Calculated properties

We ran RPBE on rescaled r2SCAN geometries on a free-standing 1.09 nm thick (110) film of Ir (Fm-3m, no. 225) (slab of 8 atomic layers, ordered F adlayer (9.5 atoms/nm²) on the top surface, 300 K, transport along [001]) (remark: not checked against measurements; functionals differ widely on its moments) and found that its ballistic-limit G/W is 12.4 G₀/nm, its area-normalized ballistic conductance is 0.875 ×10¹⁵ S/m², its ballistic conductance per area normalized to the bulk value is 0.435 and its conductivity relative to bulk at the same constant relaxation time is 0.190. When a Sb-on-Ga substitution (Sb_Ga) in cubic GaAs (charge 0, atom: Sb with 4 As at 2.69 to 2.74 Å, part of the defect) is calculated with r2SCAN ΔSCF (remark: such values missed their lab check, which had only other elements; one k-point can split like atoms by about 0.3 eV), the Sb 3d binding energy minus that of antimony substituting for gallium in charge state +2 is -1.65 eV, the initial-state Sb 3d binding-energy shift with respect to the Sb_Ga defect with charge +2 is -1.66 eV and the final-state contribution to the Sb 3d core-level shift relative to Sb on the Ga site in charge state +2 is 0.01 eV.